Calculated properties

Task: estimate the HSE06-D3(BJ)//r²SCAN+rVV10 result for the reaction O-H* + SiMe3(OMe) → O-SiMe3* + MeOH (first ligand exchange) on a-SiO2 surface, OH coverage 4.1 nm⁻² (1.45 nm² cell) (remark: r2SCAN+rVV10 missed its lab check on barriers; one patch of a glass that a learned potential made).
Answer: activation barrier from the adsorbed state 1.54 eV, transition state energy with respect to the isolated reactants 0.41 eV, reverse activation barrier measured from the adsorbed final state 1.31 eV and overall energy barrier including desorption (largest rise from any state to a later one) 1.54 eV

Q: What does optB88-vdW//r²SCAN+rVV10 give for the reaction Hthd → C11H19O2* + H* (by C-H scission; Hthd = 2,2,6,6-tetramethyl-3,5-heptanedione (enol)) on clean copper (111) surface (1.48 nm² cell) (remark: r2SCAN+rVV10 missed its lab check on barriers)?
A: The E_a from the adsorbed state is 1.56 eV and the TS energy relative to separated reactants is 0.63 eV.

Task: estimate the HSE06-D3(BJ)//r²SCAN+rVV10 with a ωB97M-V cluster correction result for the etch step (*Ge)2SiCl2 + HCl(g) → (*Ge)SiCl3 + *GeH (HCl breaking the Si-Ge back bond; once the site has reacted with 1 Cl2; Ge in place of two of the site's Si neighbours) on Si(100)-(2×1):Cl with one Cl on each dimer atom (1.18 nm² cell) (remark: r2SCAN+rVV10 missed its lab check on barriers; a lower path may exist; includes the strain of a crowded layer).
Answer: intrinsic activation energy (relative to the adsorbed reactant) 2.22 eV, TS energy relative to separated reactants 2.05 eV, activation energy of the reverse reaction 2.14 eV and overall barrier height, max(E_j − E_i) for state j after state i 2.22 eV

Task: estimate the r²SCAN+rVV10 result for the etch step *IrO2 + *O → IrO3(g) (the Ir is an adatom, and takes O from the terrace) on Ir(111) with 1.0 O per nm² on its terrace (1.02 nm² cell) (remark: not checked against measurements; a higher saddle may lie on the way).
Answer: activation energy E_a 1.09 eV and reverse reaction barrier with the products still adsorbed 0.12 eV

Task: estimate the rev-vdW-DF2//r²SCAN+rVV10 result for the etch step (*Ge)3GeCl + NH3(g) → (*Ge)3Ge(NH2) + HCl(g) (NH3 replacing Cl) on Cl-terminated Ge(111) (one Cl per surface Ge atom) (1.25 nm² cell) (remark: r2SCAN+rVV10 missed its lab check on barriers; other bonds change too).
Answer: energy barrier from the adsorbed reactants to the transition state 0.65 eV, barrier height relative to the separated reactants 0.54 eV, reverse barrier height (from an intermediate state) 0.56 eV and overall energy barrier (largest increase from any state to a subsequent one, including desorption) 0.87 eV

Task: estimate the r²SCAN+rVV10 result for the etch step Cl2(g) → Cl (held as an anion, near the surface but with no covalent bond to it) + Cl (on 1 S) (Cl2 breaking its Cl-Cl bond) on monolayer WS2 (1.39 nm² cell) (remark: not checked against measurements).
Answer: intrinsic activation energy (relative to the adsorbed reactant) 1.46 eV, TS energy relative to separated reactants 1.21 eV, activation energy of the reverse reaction 0.07 eV and overall barrier height, max(E_j − E_i) for state j after state i 1.46 eV

Q: What does RPBE//r²SCAN+rVV10 give for the reaction Ge2H5* → GeH2* + GeH3* (decomposition of an adsorbed fragment; the group's GeH3 moves to a surface Si atom that is two bonds from its site, and its Ge atom bonds to a surface Si atom that is bonded to its site) at the two atoms of one dimer (Si-Ge2H5 and Si-H) on otherwise bare Si0.5Ge0.5(001)-2×1 surface, biaxially strained by −2.0% to match the in-plane lattice of Si (2.36 nm² cell) (remark: r2SCAN+rVV10 missed its lab check on barriers; one random arrangement of the alloy; the saddle covers only part of the step)?
A: The reaction barrier is 2.09 eV.

Q: What does rev-vdW-DF2//r²SCAN+rVV10 give for the reaction O-H* + MoCl5 → O-MoCl4* + HCl on β-Si3N4(0001) slab carrying 6.0 OH and 6.0 NH surface groups per nm² (1.50 nm² cell) (remark: r2SCAN+rVV10 missed its lab check on barriers; a higher saddle may lie on the way; includes a surface proton's move; the slab has a lower form)?
A: The E_a from the adsorbed state is 1.57 eV.

Task: estimate the r²SCAN+rVV10 result for the etch step (*C)3Si(OH) + HF(g) + H2O(g) → (*C)3SiF + H2O(g) + H2O(g) (HF replacing OH, with H2O as the proton's relay) on OH-covered 4H-SiC(0001) (one OH on each outermost Si) (0.98 nm² cell) (remark: this method missed its lab check on barriers; on the hexagonally stacked one of this polytype's two terraces).
Answer: energy barrier from the adsorbed reactants to the transition state 1.53 eV, barrier height relative to the separated reactants 0.45 eV and E(TS) − E(adsorbed products) 1.72 eV

Task: estimate the HSE06-D3(BJ)//r²SCAN+rVV10 result for the reaction O-H* + ZrCp(NMe2)3 → O-Zr(C5H5)(NMe2)2* + HNMe2 (first ligand exchange) on hydroxylated monoclinic ZrO2(-111), with 4.5 bridging OH per nm² (1.33 nm² cell) (remark: r2SCAN+rVV10 missed its lab check on barriers; the saddle covers only part of the step; the saddle may be that of another motion).
Answer: activation barrier from an intermediate 0.21 eV, transition state energy with respect to the isolated reactants -2.37 eV, reverse activation barrier measured from the adsorbed final state 0.41 eV and overall energy barrier including desorption (largest rise from any state to a later one) 0.32 eV

Task: estimate the rev-vdW-DF2//r²SCAN+rVV10 result for the etch step *HfCl2 + *O + HF(g) + H2O(g) → *HfCl2-F + *O-H + H2O(g) (HF splitting its H-F bond over HfCl2 and O, with H2O as the proton's relay) on monoclinic HfO2(-111) after chlorination, carrying 2.3 terminal Cl/nm² and 6.9 bridging Cl/nm² (at a site where one Hf atom starts bonded to O at 1.98, O at 2.03, O at 2.06, O at 2.17, O at 2.31, Cl at 2.42, Cl at 2.73 Å, 1.31 nm² cell) (remark: not checked against measurements; a barrierless path may exist; a higher saddle may lie on the way; includes the strain of a crowded layer).
Answer: intrinsic activation energy (relative to the adsorbed reactant) 1.23 eV, TS energy relative to separated reactants 0.44 eV and reverse reaction barrier with the products still adsorbed 0.03 eV

Q: What does RPBE//r²SCAN+rVV10 give for the reaction CH3* → CH2* + H* (decomposition of an adsorbed fragment; the group's H moves to a surface N atom that is three or more bonds from its site, and its C atom bonds to a surface Ga atom that is two bonds from its site) at two bonded surface atoms (Ga-CH3 and N-H) on otherwise clean GaN(11-20) (1.14 nm² cell) (remark: r2SCAN+rVV10 missed its lab check on barriers; a structure isn't fully relaxed)?
A: The reaction barrier is 2.18 eV and the activation energy of the reverse reaction is 0.61 eV.

Task: estimate the r²SCAN on r²SCAN+rVV10 geometries result for the reaction Na-O + H2O → Na-OH + H-O of one molecule with one Na-O bond in amorphous Na2Si2O5 (at one 2.2 Å bond picked as typical, with the attacked Na bonded to 6 O, and the leaving O to 1 Si and 3 Na at angles of 93°, 103° and 124° to the bond) (remark: barely checked against measurements; a learned potential made the glass; other bonds change too; probably about 0.2 eV too low, to judge by coupled cluster on molecules; the search is unsure in glasses with a metal; includes the molecule's move from another atom, where it may react more easily; the attacked bond doesn't fully break).
Answer: E_TS − E(lowest state of the molecule beside the bond) 1.14 eV

Task: estimate the RPBE//r²SCAN+rVV10 result for the reaction SiMe3(NMe2) → C5H14NSi* + H* (by C-H scission, on the surface's metal atoms; SiMe3(NMe2) = (dimethylamino)trimethylsilane) on W(110), with half a layer of O in threefold hollows (2×1) (1.13 nm² cell) (remark: r2SCAN+rVV10 missed its lab check on barriers; a lower path may exist).
Answer: E_a from the adsorbed state 0.33 eV and TS energy relative to separated reactants 0.83 eV

Task: estimate the HSE06-D3(BJ)//r²SCAN+rVV10 result for the reaction OH* + EtOH → OEt* + H2O (EtOH = ethanol) on amorphous Ta2O5 with 4.7 OH per nm² (1.27 nm² cell) (remark: r2SCAN+rVV10 missed its lab check on barriers; one patch of a glass that a learned potential made; the slab has a lower form).
Answer: E_a from the adsorbed state 0.74 eV and TS energy relative to separated reactants -0.41 eV

Task: estimate the rev-vdW-DF2 on r²SCAN+rVV10 geometries result for the reaction Si-H + HF → Si-F + H2 of one molecule with one Si-H bond in hydrogenated amorphous silicon nitride (SiN:H) with 20% H (modelled as Si44N62H26) (at the bond with the lowest transition state found) (remark: barely checked against measurements; the glass is a bond-switching model; probably about 0.2 eV too low, to judge by coupled cluster on molecules).
Answer: E_TS − E(lowest state of the molecule beside the bond) 1.37 eV

Q: What does rev-vdW-DF2//r²SCAN+rVV10 give for the reaction C5H14NSi* + H2 → SiMe3(NMe2) + H* at a full inhibitor layer of (dimethylamino)trimethylsilane (bound by SiMe3(NMe2) → SiC5H14N* + ½ H2; 1.9 per nm²) on clean ruthenium (0001) surface (1.57 nm² cell) (remark: r2SCAN+rVV10 missed its lab check on layers' densities and losses; a barrierless path may exist; includes a rearrangement of the surface; the adsorbed molecule has a nearly broken bond)?
A: The E_a from the adsorbed state is 0.16 eV.

Q: What does RPBE//r²SCAN+rVV10 give for the ligand transfer O* + SF4 → O-SF3* + F*, which hands F to a top Zn atom (originally bonded to 3 O) on clean (10-10)-oriented slab of wurtzite ZnO (1.34 nm² cell) (remark: not checked against measurements)?
A: The intrinsic activation energy (relative to the adsorbed reactant) is 0.04 eV, the TS energy relative to separated reactants is -0.42 eV, the activation energy of the reverse reaction is 0.05 eV and the overall barrier height, max(E_j − E_i) for state j after state i is 0.04 eV.

Q: What does rev-vdW-DF2//r²SCAN+rVV10 give for the reaction Cl* + H* → HCl(g) (recombinative desorption) at the two atoms of one dimer (Ge-Cl and Sn-H) on clean Ge(001)-(2×1) apart from the reaction site (2.56 nm² cell) (remark: r2SCAN+rVV10 missed its lab check on barriers)?
A: The reaction barrier is 1.23 eV, the reverse activation barrier measured from the adsorbed final state is 0.24 eV and the overall energy barrier including desorption (largest rise from any state to a later one) is 1.23 eV.

Task: estimate the RPBE//r²SCAN+rVV10 result for the reaction C4H10N* → C4H9* + HN* at a full inhibitor layer of butylamine (bound by BuNH2 → C4H10N* + ½ H2; 5.9 per nm²) on clean molybdenum (110) surface (1.54 nm² cell) (remark: r2SCAN+rVV10 missed its lab check on layers' densities and losses).
Answer: activation energy barrier 1.36 eV

Task: estimate the rev-vdW-DF2//r²SCAN+rVV10 result for the reaction Ru(EtCp)2 → Ru(EtCp)* + EtCp* (Ru(EtCp)2 = bis(ethylcyclopentadienyl)ruthenium) on Cu2O(100) with 5.6 bridging OH per nm² (a model of copper's native oxide) (1.43 nm² cell) (remark: r2SCAN+rVV10 missed its lab check on barriers; the saddle may be that of another motion).
Answer: E_a from the adsorbed state 3.40 eV and TS energy relative to separated reactants 2.53 eV

Task: estimate the HSE06-D3(BJ)//r²SCAN+rVV10 result for the reaction H(g) + Cl* → HCl(g) (abstraction by a radical) at a surface Si atom on Cl-passivated Si0.75Ge0.25(001)-(2×1) strained to the Si lattice constant (−1.0%) (2.36 nm² cell) (remark: r2SCAN+rVV10 missed its lab check on barriers; one random arrangement of the alloy).
Answer: activation barrier from the adsorbed state 0.36 eV, transition state energy with respect to the isolated reactants 0.34 eV, reverse activation barrier measured from the adsorbed final state 0.96 eV and overall energy barrier including desorption (largest rise from any state to a later one) 0.36 eV

Task: estimate the r²SCAN+rVV10 result for the reaction O-H* + HfBr4 → O-HfBr3* + HBr (first ligand exchange) on hydroxyl-covered α-Al2O3(0001) surface bearing 15.3 bridging OH groups nm⁻² (1.37 nm² cell) (remark: this method missed its lab check on barriers; a lower path may exist).
Answer: activation barrier from the adsorbed state 1.54 eV, transition state energy with respect to the isolated reactants -1.19 eV and reverse activation barrier measured from the adsorbed final state 0.91 eV

Q: What does ωB97M-V//r²SCAN+rVV10 give for the ligand transfer F* + BCl3 → Cl* + BFCl2, which hands Cl to a top La atom (originally bonded to 9 F) on (0001) LaF3 (1.33 nm² cell) (remark: r2SCAN+rVV10 missed its lab check on barriers)?
A: The intrinsic activation energy (relative to the adsorbed reactant) is 0.45 eV, the TS energy relative to separated reactants is -0.96 eV, the reverse reaction barrier with the products still adsorbed is 0.37 eV and the overall barrier including desorption (largest rise from any state to a later one) is 0.57 eV.

Q: What does ωB97M-V//r²SCAN+rVV10 give for the ligand transfer F* + Sn(acac)2 → acac* + SnF(acac), which hands acac to a top Al atom (originally bonded to 4 F and 2 O) on amorphous form of AlOF (1.39 nm² cell) (remark: r2SCAN+rVV10 missed its lab check on barriers; a lower path may exist; crowded by its periodic images; one site of one small amorphous model; the saddle covers only part of the step; the saddle may be that of another motion; the starting site has a lower form)?
A: The intrinsic activation energy (relative to the adsorbed reactant) is 2.15 eV, the TS energy relative to separated reactants is 0.13 eV and the reverse barrier height referenced to an intermediate is 0.41 eV.